1. β-Si<sub>3</sub>N<sub>4</sub>(0001) with surface group densities of 6.0 nm⁻² (OH) and 6.0 nm⁻² (NH), reaction N-H* + HfCl4 → N-HfCl3* + HCl, 1.50 nm² of surface per supercell: rev-vdW-DF2//r2SCAN+rVV10 (remark: r2SCAN+rVV10 missed its lab check on barriers; a higher saddle may lie on the way; a lower path may exist; includes a surface proton's move; other bonds change too; the slab has a lower form) activation barrier from the adsorbed state 2.56 eV
2. 4H-silicon carbide, O-O pair (O<sub>i</sub>–O<sub>i</sub>), 4H polytype, charge +1, spin 1/2, about Cs symmetry, nucleus: Si with 4 C at 1.81 to 1.89 Å, 1.81 Å from the atom with the most spin, mean of 2 alike: DD-PBE0 on HSE06 geometries (remark: this charge is never the stable one) net spin within the atom's Voronoi cell 0.008 electrons
3. substitutional Cu at a site 0.7 Å below the Mo(111) surface: r2SCAN+rVV10 on rescaled rev-vdW-DF2 geometries (remark: the same calculation in rev-vdW-DF2 missed its lab check on pure metals; reference state: run without spin, though it may be magnetic) impurity segregation energy, E(this site) − E(same site type 5.2 Å deep) -1.13 eV
4. bond scission in CCHCHCCHC* giving CCHCHC* and CHC* on C49-TiSi<sub>2</sub>(021) terminated by Si atoms (lattice constants a < c < b): harmonic transition-state theory on rev-vdW-DF2 (remark: this method missed its lab check on barriers) log10 k<sub>f</sub>(200 °C) in s⁻¹ 1.1, log10 k<sub>f</sub>(300 °C) in s⁻¹ 3.1, log10 k<sub>f</sub>(400 °C) in s⁻¹ 4.5, log10 of the reverse rate coefficient in s⁻¹ per surface site at 300 °C, for unit coverages of the reacting species 5.7
5. gas-phase reaction Ni2Cl4 → 2 NiCl2: rev-vdW-DF2//PBE0-D3(BJ) (remark: not checked against measurements; a ground state's spin is unsure) enthalpy of dissociation at 298 K 94.6 kJ/mol
6. aqueous [NbO(C6H5O2)(OH)2(H2O)], distorted octahedral, singlet, ligand bound by 1 phenolic O and 1 phenolic OH, protonated at coordinated phenolic O; ligand, in any protonation state: catecholate: ωB97M-V/SMD//B3LYP-D4 with no outer waters ε<sub>HOMO</sub> -8.318 eV, lowest unoccupied molecular orbital (LUMO) energy (state may be diffuse) 0.670 eV, continuum solvation energy -165.6 kJ/mol, electric dipole moment (μ) 15.00 D
7. low-density a-InGaZnO<sub>4</sub> (ρ = 5.53 g/cm³), O atom (bonded to 2 In and 1 Zn; 3.89 Å from the defect) at an O vacancy (charge +2; the missing O was bonded to 2 In and 1 Ga; nearest metals In at 2.2 Å, Ga at 2.3 Å, In at 2.4 Å, In at 3.3 Å and Ga at 3.6 Å): LAK on r2SCAN geometries (remark: such values missed their lab check; a learned potential made the glass; the sign means little, as η is near 1) ¹⁷O quadrupole coupling constant (C_Q) -2.70 MHz
8. SiH2(NEt2)2 adsorbed on bare monoclinic ZrO2(-111), undissociated, 0.75 molecules/nm²: r2SCAN+rVV10 E<sub>def</sub>(surface) 0.74 eV, deformation energy of the adsorbate 1.76 eV, adsorbate-surface interaction energy relative to the deformed fragments -4.52 eV, nonlocal correlation contribution to the adsorption energy (dispersion) -0.87 eV